{"compound": "BaMgAuGa2(100) surface", "space_group": "#44", "system": "t_film = 6.7 Å", "method": "HISS+SOC", "calculated band gap [eV]": 0.00}
{"compound": "CoSn4(110) surface", "space_group": "#142", "system": "t_film = 4.3 Å", "method": "hybrid DFT (HSE06)", "calculated band gap [eV]": 0.00}
{"compound": "Ta2S5", "space_group": "#15", "method": "GW (G0W0 from PBE)", "calculated band gap [eV]": 1.00}
{"compound": "Ir4Sb3AsTe4", "space_group": "#1", "method": "r²SCAN0", "calculated band gap [eV]": 2.07}
{"compound": "LuAlSi(110) surface", "space_group": "#63", "system": "t_film = 14.7 Å", "method": "HISS+SOC", "calculated band gap [eV]": 0.00}
{"compound": "orthorhombic LiInS2(100) surface", "system": "t_film = 6.9 Å", "method": "MVS", "calculated band gap [eV]": 2.75, "lab value": "bulk LiInS2 (orthorhombic, Pna21): band gap = 3.57 eV"}
{"compound": "MgSc2Hf(110) surface", "space_group": "#123", "system": "t_film = 4.5 Å", "method": "MGGAC", "calculated band gap [eV]": 0.00}
{"compound": "BaRh2Ge2", "space_group": "#139", "method": "hybrid DFT (HSE06)", "calculated band gap [eV]": 0.00}
{"compound": "YScGa", "system": "(100)-oriented film, approximately 8 Å thick, indexed in the ordered unit cell, with In on the outermost Ga sites", "method": "hybrid DFT (HSE06)", "calculated band gap [eV]": 0.00}
{"compound": "W5Ir4Ni", "space_group": "#123", "method": "hybrid DFT (HSE06)", "calculated band gap [eV]": 0.00}
{"compound": "SrCaSO", "space_group": "I41md", "method": "DFT (LDA)", "calculated band gap [eV]": 2.45}
{"compound": "Ca2GeP2(100) surface", "space_group": "#36", "system": "t_film = 7.6 Å", "method": "hybrid DFT (HSE06)", "calculated band gap [eV]": 0.99}
{"compound": "Ta3Ni2", "space_group": "I4/mmm", "system": "(110) surface, 6.7 Å film", "method": "DFT (PBEsol)", "calculated band gap [eV]": 0.00}
{"compound": "BaCuBSe3(001) surface", "space_group": "#12", "system": "t_film = 21.2 Å", "method": "vdW-DF", "calculated band gap [eV]": 1.09}
{"compound": "AgCuAl3", "space_group": "P-3m1", "system": "(10-10) surface, 11.0 Å film", "method": "BLYP", "calculated band gap [eV]": 0.00}
{"compound": "BaVAs2O8(100) surface", "space_group": "#12", "system": "t_film = 8.2 Å", "method": "HSE12s", "calculated band gap [eV]": 2.17}